First-principles data

At the r2SCAN+rVV10 level, the band of the up-and-down vibration of H bonded to three Mo (mixed with the in-plane vibration of H bonded to three Mo; one mode per cell) at the reacting site before the step Br* + H* → HBr (earlier: HBr dissociates at a bond to H) on bare Mo(110) (1.1 nm² cell) (remark: not checked against measurements) shows an infrared intensity per cell for polarization perpendicular to the surface of 0.4 km/mol.
At the ωB97M-V//r2SCAN+rVV10 level, the reaction Zr* + 4 F* + H2O(g) → Zr vacancy + ZrF3(OH)(g) + HF(g) at a top Zr atom (originally bonded to 6 F) on β-ZrF4(100) (1.54 nm² cell) (remark: r2SCAN+rVV10 missed its lab check on which materials etch) shows a ΔE_overall per atom removed of 3.97 eV.
At the r2SCAN+rVV10 level, the band of the bend of OH bonded to Hf and Si (one mode per cell) at the reacting site before the step O-HfCl3* + O → O-HfOCl2* + Cl (earlier: HfCl4 binds at O-H and loses Cl as HCl) on α-cristobalite SiO₂(101) with a single-silanol density of 4.9 nm⁻² (1.6 nm² cell) (remark: not checked against measurements) shows an infrared intensity per cell for polarization perpendicular to the surface of 140 km/mol.
According to r2SCAN molecular dynamics, a struck Te lattice atom in antimony telluride (tetradymite structure, bonded to 3 Sb, 140-atom cell at 0 K, at r2SCAN+rVV10's lattice, kicked along [0.68 -1 0.32 0.05], 28° from pointing at a bonded neighbour, on a line that passes 1.2 Å from the Te atom 4.1 Å ahead) has a maximum kinetic energy of any atom other than the PKA at a recoil energy of 6.91 eV of 2.4 eV, a maximum kinetic energy of any atom other than the PKA at a recoil energy of 9.95 eV of 3.6 eV, a maximum kinetic energy of any atom other than the PKA at a recoil energy of 11.9 eV of 4.3 eV, a maximum kinetic energy of any atom other than the PKA at a recoil energy of 14.3 eV of 5.1 eV, a maximum kinetic energy of any atom other than the PKA at a recoil energy of 17.2 eV of 6.1 eV and a maximum kinetic energy of any atom other than the PKA at a recoil energy of 18.8 eV of 6.7 eV.
According to rev-vdW-DF2, the reaction Rh(EtCp)(chd)* → Rh(cyclo[C(CHCH3)CHCHCHCH])(chd)* + H* on Rh(111) precovered with 7.6 O per nm² (1.57 nm² cell, chd: 1,3-cyclohexadiene) (remark: this method missed its lab check on clean surfaces' barriers; the layer has a lower arrangement that the search missed; the barrier may be too high, as the path starts above the reactants' lowest state; counts from the reactant's rearranged layer; the top may be too high, as its layer is in a higher form than the reactant's; the search may have missed a lower arrangement of the layer; any barrier to entering the layer is left out) has an apparent activation energy relative to the gas-phase reactant of -0.54 eV.
According to HISS, interstitial hydrogen in amorphous SnO₂ (156-atom sample no. 4, Fermi level at the conduction band minimum, against ½H2) (remark: a learned potential made the glass; not checked against measurements; includes a lasting rearrangement of the glass) has a most-stable-site formation energy (charge -1, OH plus two adjacent trapped electrons) of -1.34 eV.
According to LAK on r2SCAN geometries, an In atom (bonded to 5 O; 2.76 Å from the defect) at interstitial H (charge -1; as a hydroxyl; nearest metals In at 2.5 Å, In at 2.5 Å, In at 2.6 Å, In at 2.8 Å and Ga at 3.0 Å) in amorphous InGaO_x (In/Ga = 1/1) (remark: such values missed their lab check, which had only other elements; a learned potential made the glass; metals trap two of the electrons, and in HSE06 such forms are almost never as stable as charge +1; includes a lasting rearrangement of the glass; the sign means little, as η is near 1) has a ¹¹⁵In NQCC (C_Q) of -153 MHz.
According to LAK ΔSCF on r2SCAN geometries, a hydroxyl's O at interstitial H (charge -1; with two electrons trapped on metals) in amorphous multicomponent oxide with In, Ga and Zn cations in a mole ratio of 1:1:2 (remark: a learned potential made the glass; without the cell's charged background, about 0.2 eV higher per unit of positive charge; most sites may ionize in a larger cell; some sites aren't minima in HSE06; most sites include a lasting rearrangement of the glass; most sites are probably less stable than at charge +1) has an O 1s BE shift vs. the defect-free film's O mean (average of 33 sites) of 1.15 eV, a minimum ΔE_B(O 1s) over 33 sites, referenced to the mean for O in the defect-free film of 0.24 eV, an O 1s BE shift vs. the defect-free film's O mean (highest of 33 sites) of 2.00 eV, a mean O 1s binding-energy shift of the 3 sites coordinated by 1 Ga and 1 Zn, referenced to the mean for O in the defect-free film of 1.01 eV and a mean O 1s binding-energy shift of the 3 sites coordinated by 2 In and 1 Ga, referenced to the mean for O in the defect-free film of 1.30 eV.
According to harmonic transition-state theory on RPBE//rev-vdW-DF2, the reaction Ti(CH3)(Cp)* → Ti(CH3)* + (Cp)* on Si/Ti-terminated C54-TiSi2(131) (axes a < b < c) (remark: the saddle has no imaginary mode on a rigid slab; the surface itself rearranges; the barrier may be too low, as DFT didn't follow the whole path; a much lower path may exist; DFT didn't follow the whole path) has a log10(k_f/s⁻¹) at 200 °C of -8.5, a log10(k_f/s⁻¹) at 300 °C of -4.8, a log10(k_f/s⁻¹) at 400 °C of -2.2 and a log₁₀(k_−1/s⁻¹), reverse step, per site with θ = 1 for each reacting adsorbate, T = 300 °C of 2.9.
According to ωB97X-D3(BJ), the reactant complex of the gas-phase protolysis Ti(CH3CH(CH3)O)4 + HCl → Ti(CH3CH(CH3)O)3Cl + CH3CH(CH3)OH (singlet) has a d(Ti–O) for the bond broken by the reaction of 1.85 Å, a Mayer bond order for the titanium–oxygen bond that undergoes cleavage in the reaction of 0.78, a d(H–Cl) for the bond broken by the reaction of 1.33 Å, a Mayer bond order for the hydrogen–chlorine bond that undergoes cleavage in the reaction of 0.87, a Ti-Cl bond distance (bond that forms during the reaction) of 4.13 Å and a Ti-Cl MBO (bond formed on reaction) of 0.04.
According to DD-RSH-CAM, the Rh_Ga defect in ordered Ga₀.₇₅Al₀.₂₅P in P-43m (an ordered alloy) (remark: less sure for a partly filled d or f shell; a charge may not be stable; a lower state may be missing) has a (2+/1+) charge transition level above the VBM of 0.10 eV and a (2+/1+) charge transition level below the CBM of 2.28 eV.
According to LAK on r2SCAN geometries, an O atom (bonded to 2 In, 1 Ga and 1 Zn; 3.80 Å from the defect) at an O vacancy with one H 2.9 Å away (charge -1; as H on metal; the missing O was bonded to 2 Ga and 1 Zn; the metals nearest to the vacant site are In at 2.1 Å, In at 2.1 Å, Zn at 2.2 Å, Zn at 3.3 Å and Ga at 3.4 Å) in amorphous multicomponent oxide with In, Ga and Zn cations in a mole ratio of 2:1:2 (remark: such values missed their lab check; a learned potential made the glass; it may ionize in a larger cell; metals trap two of the electrons, and in HSE06 such forms are almost never as stable as charge +1; includes a lasting rearrangement of the glass) has an electric quadrupole coupling constant C_Q of the O-17 nucleus of -1.14 MHz.
At the rev-vdW-DF2 level, the reaction CHNH* → HCN* + H* on Al/Cu-terminated η2-CuAl(001) (axes b < c < a) (remark: this method missed its lab check) shows a forward barrier E_a,fwd, referenced to the adsorbed reactant of 1.70 eV.
According to HSE, the Li_Ga-As_N associate in gallium nitride (charge -1, spin 1/2, about C3v symmetry, nucleus: Ga with 3 N at 1.93 to 1.95 Å and 1 As at 2.30 Å, 2.3 Å from the atom with the most spin, mean of 3 alike) (remark: the isotropic part lacks core polarization) has a gallium-69 contact hyperfine constant of -5.92 MHz and an anisotropic part (A∥ − a_iso)/2 of the ⁶⁹Ga hyperfine interaction of 7.24 MHz.
At the r2SCAN ΔSCF level, an O atom (neighbours Zn at 1.92 Å (which has 4 O), Zn at 1.94 Å (4 O), In at 2.08 Å (5 O), Zn at 2.08 Å (4 O); 2.96 Å from the defect) at an O vacancy holding one H (charge +1; as H on metal; the missing O was bonded to 1 In and 3 Zn; nearest metals Zn at 1.8 Å, In at 2.1 Å, Zn at 2.5 Å, Zn at 2.6 Å and Zn at 2.9 Å) in amorphous In-Zn oxide (In:Zn = 1:3) (remark: not checked against measurements; a learned potential made the glass; without the cell's charged background, about 0.2 eV higher per unit of positive charge) shows an O 1s chemical shift in binding energy, referenced to the average of all O sites in the defect-free film of 0.51 eV.
According to r²SCAN, O-doped GaAlAs₂ (P-4m2, 3.12% of As sites substituted, 6.8×10²⁰ cm⁻³) (ordered alloy, periodic array of neutral dopants, at the undoped r2SCAN lattice, site symmetry m) (remark: not checked against measurements; another form is close in energy, and other methods may prefer it) has an average O nearest-neighbor distance of 2.434 Å, a smallest first-neighbour distance around oxygen of 1.747 Å, a longest first-neighbour distance around the oxygen atom of 3.198 Å, an O off-center displacement of 0.81 Å, a total moment μ_tot per dopant of 0.97 μB and an average first-shell distance around the replaced atom in the undoped lattice of 2.457 Å.